formula	symmetry	case	method	remark	result
Ti diffusion along the Mo(110)/Ta-terminated WC-type TaN(0001) coincidence interface	-	15:14 coincidence cell, rotation angle 0.4°, TaN strained by 1.4% and -0.7%	RPBE	the same calculation in r2SCAN missed its lab check; an idealized interface	Q ∥ [-111] (incl. any defect formation) 4.43 eV; Q ∥ [1-12] (incl. any defect formation) 4.07 eV; minimum activation energy over directions, referenced to bulk diffusion -0.02 eV; Ea,gb(min) − Ea,bulk + ΔE_seg 0.08 eV
exchange reaction MoH(O)2F(g) + SiH4(g) → MoH2(O)2(g) + SiH3F(g)	-	-	CCSD(T)//ωB97X-D3(BJ)	not checked against measurements	reaction enthalpy ΔHr (298 K) 22.9 kJ mol⁻¹
zinc-blende GaP	F-43m	Si on Ga's site next to a vacancy of Ga, charge 0, spin 1, about Cs symmetry, nucleus: P with 3 Ga at 2.35 Å, with the most spin, mean of 2 alike	HSE	the isotropic part lacks core polarization	³¹P isotropic hyperfine interaction a_iso 232 MHz; ³¹P anisotropic hyperfine coupling constant b (A∥ = a + 2b) 102 MHz
AlF3	-	recoiling F atom, α-AlF3 lattice, atom bound to 2 Al, 176-atom simulation cell, 0 K, knock-on along [-0.58 -0.37 0.94 1], 82° from the nearest bond direction, trajectory line passing 0.9 Å from the F atom 2.8 Å in front, single simulation with 18.8 eV given to the recoil	r²SCAN molecular dynamics	-	potential energy increase ΔU with respect to the ideal lattice after 340.91 fs 8.46 eV
P21/c-phase Hf0.5Zr0.5O2 with 6.25% of cation sites La, 6.25% of cation sites Y and 3.12% of O sites vacant to compensate charge	-	zero pressure, one Hf14Zr14La2Y2O62 SQS	GGA-PBEsol	not checked against measurements	direction-averaged optical permittivity 5.03
gaseous Ga(CNtBu)(tBu)3	-	derived from the crystal (space group P21/c, 8 formula units per primitive cell)	rev-vdW-DF2	-	net dipole moment 7.61 D; mean bond length ⟨d(Ga–C)⟩ 2.070 Å
single Cr adatom at a close-packed step on the Pt(100) surface	-	-	transition-state theory on RPBE with r²SCAN+rVV10's prefactor	the same calculation in r2SCAN+rVV10 missed its lab check on barriers; the prefactor is assumed, and may be tenfold off	frequency per pathway of exchange descent at the step edge at 25 °C 35000 s⁻¹; frequency per pathway of exchange descent at the step edge at 100 °C 1.5e+06 s⁻¹; frequency per pathway of exchange descent at the step edge at 250 °C 1.1e+08 s⁻¹; frequency per pathway of exchange descent at the step edge at 400 °C 1.3e+09 s⁻¹
CH3C(CH3)NCCH3(ads) on NiAl(100) with Al termination	-	-	optB88-vdW//rev-vdW-DF2	the same calculation in rev-vdW-DF2 missed its lab check	formation energy E_f with respect to gaseous CH4, NH3 and H2 3.17 eV
bare (110) face of GaAs	-	surface As atom (bonded to 3 Ga, and to Zr of the adsorbate; 0.2 Å below the adsorbate-free surface's top heavy atom; one of 2 alike) beside intact adsorbed ZrCl4, adsorbed at an areal density of 0.74/nm²	r²SCAN on r²SCAN+rVV10 geometries	-	Bader charge on As in the ground state -0.79 e; QTAIM charge of As in the presence of the core hole, including the hole's charge -0.81 e
amorphous Hf2Si2O5N2	-	reaction Si-O + H2 → Si-H + H-O of one molecule with one Si-O bond, at one 1.59 Å bond picked as typical, with the attacked Si bonded to 2 O and 2 N, and the leaving O to 1 Si and 1 Hf at an angle of 171° to the bond	rev-vdW-DF2 on r²SCAN+rVV10 geometries	barely checked against measurements; a learned potential made the glass; other bonds change too; probably about 0.2 eV too low, to judge by coupled cluster on molecules; the search is unsure in glasses with a metal; the attacked bond doesn't fully break	energy of the transition state with respect to the separated reactants (free molecule and glass) 2.38 eV; transition-state energy above the molecule's lowest state beside the bond 2.63 eV
monoclinic HfO2	-	defect pair of an In-on-Hf substitution and interstitial H, defect charge -1, electron spin 1/2, point symmetry ~C1	DD-PBE0 on HSE06 geometries	this charge is never the stable one	N↑ − N↓ summed over all H atoms 0.01 electrons; N↑ − N↓ summed over all Hf atoms 0.63 electrons; N↑ − N↓ summed over all In atoms 0.00 electrons; N↑ − N↓ summed over all O atoms 0.36 electrons
SiH3CH3 adsorbed on Si-terminated MnP-type RhSi(011) (axes b < a < c) precovered with 8.8 CH3 per nm²	-	supercell area of 1.58 nm²	r²SCAN+rVV10//rev-vdW-DF2	the same calculation in rev-vdW-DF2 missed its lab check on clean surfaces; the layer rearranges into a lower form than its reference; the search may have missed a lower arrangement of the layer; it binds differently on the clean surface	change in E_ads with respect to the pristine surface (positive = less strongly bound) 0.34 eV
reaction Co(Me-amd)2* → Co(CH3NC(CH2)NCH3)(Me-amd)* + H* on Si-terminated CoSi2(111) precovered with 2.0 Me-amd per nm²	-	1.49 nm² cell, Me-amd: N,N'-dimethylacetamidinate	RPBE//rev-vdW-DF2	the layer rearranges into a higher form than its reference, and a lower one may exist; the reactant is unbound in this method, so this means little	forward barrier Ea,fwd, referenced to the adsorbed reactant 1.17 eV
amorphous Al2O3 with 7.2 F per nm²	-	etch step HBr(g) → Br (on 1 Al) + H (on 1 O), with the surface's O-Al and O-Al parted (HBr splitting its H-Br bond, starting over Al and O), 1.11 nm² cell	r²SCAN+rVV10	one patch of a glass that a learned potential made; the surface is metastable, as it has a lower form; charges from the smooth valence density	atoms-in-molecules charge on the reacting oxygen atom in the transition structure -1.57 e; atoms-in-molecules charge on the reacting aluminum atom in the transition structure 2.51 e; atoms-in-molecules charge on the reacting bromine atom in the transition structure -0.43 e; atoms-in-molecules charge on the reacting hydrogen atom in the transition structure 0.37 e
non-crystalline In–Ga–Zn oxide with [In]:[Ga]:[Zn] = 3:1:1	-	In atom (bonded to 5 O and 1 H; to 5 O without the defect; 1.95 Å from the defect) at interstitial H (charge -1; as H on metal; nearest metals Zn at 1.9 Å, In at 1.9 Å, In at 2.1 Å, In at 3.1 Å and In at 3.2 Å)	HSE06 on r²SCAN geometries	such values missed their lab check, which had only other elements; a learned potential made the glass; usually not the lowest form at this charge; includes a lasting rearrangement of the glass	QCC C_Q for In-115 -245 MHz
Ge-I	-	defect pair of substitutional As and interstitial O, at the measured lattice, charge +1, C1 symmetry, local vibrational mode: the 2nd highest of 2	GGA-PBEsol	-	vibrational wavenumber in the harmonic approximation using a cell with 64 sites and a single k point 428 cm^-1
gaseous Al(iPr)3	-	name: triisopropylaluminium	binary-encounter-Bethe (BEB) theory on G0W0 levels//ωB97X-D3(BJ)	not checked against measurements	70 eV total electron ionisation (EI) cross-section 31.0 Å²; 100 eV total electron ionisation (EI) cross-section 29.7 Å²; 200 eV total electron ionisation (EI) cross-section 23.0 Å²; 500 eV total electron ionisation (EI) cross-section 13.2 Å²; 1000 eV total electron ionisation (EI) cross-section 7.94 Å²
bare β-Si3N4(0001)	-	reaction ZrCl4 → ZrCl3* + Cl* (dissociative adsorption), cell area 1.50 nm²	r²SCAN+rVV10	other bonds change too; charges from the smooth valence density	total atomic charge from Bader analysis of the atoms that came from the gas, at the TS -0.26 e
In located at the Σ5 (001) twist grain boundary of bcc Mo	-	0.99 nm² per solute atom	r²SCAN	not checked against measurements	surface binding energy of the solute relative to a substitutional site in bulk Mo, negative for binding, at the most stable site on either fracture surface -2.69 eV
amorphous indium zinc oxide with an atomic In:Zn ratio of 2:1	-	random O atom, defectless	LAK with a full core hole on r²SCAN geometries	such values missed their lab check; a learned potential made the glass	normalized first moment of the O K-edge absorption spectrum over 528–548 eV (1 eV broadening, calibrated to the measured ZnO peak, 9-site average for O bound to 4 In) 538.26 eV; O K-edge XAS centroid (528–548 eV, 1 eV broadening, calibrated to the measured ZnO peak), averaged over the 4 sites bonded to 1 In and 3 Zn 538.45 eV
amorphous In-Ga-Zn oxide (In:Ga:Zn = 5:1:6)	-	O atom (bonded to 1 In and 2 Zn at 1.94 to 2.15 Å), defect-free, quenched sample 7	r²SCAN	such values missed their lab check; a learned potential made the glass	electric quadrupole coupling constant C_Q of the O-17 nucleus -3.35 MHz; quadrupolar asymmetry 0.64
BiSbTe3	P2/m	C-on-Sb substitution, ordered alloy	r²SCAN+rVV10	-	Bader charge of the C atom in charge state +1 -0.99 e; Bader charge of the C atom in charge state 0 -1.00 e; Bader charge of the C atom in charge state -1 -0.76 e
reaction Ir(EtCp)(cod)* → Ir(cod)* + (EtCp)* on Ir(211) precovered with 7.7 CO per nm²	-	1.82 nm² cell, cod: 1,5-cyclooctadiene	harmonic transition-state theory on optB88-vdW//rev-vdW-DF2	the same calculation in rev-vdW-DF2 missed its lab check on clean surfaces' barriers; any barrier to entering the layer is left out; DFT didn't follow the whole path; may be too fast, as any rise to the separated fragments isn't counted	log10 γ (reaction probability per gas-phase collision with the surface, no blocking by the layer, 300 °C) 0.0
pristine (101) face of TiO2 in the anatase structure	-	ordered monolayer of the carboxylic acid C13H23F3O2 (R-COOH → RCOO* + H*, R = 12,12,12-trifluorododecyl, H* on a surface anion)	rev-vdW-DF2	this kind of calculation missed its lab check; at one density or more, protons moved, so the layer isn't quite the equation's product	optimal packing density among 2.58, 3.45 and 3.88 (lowest energy per molecule) 3.45 molecules/nm²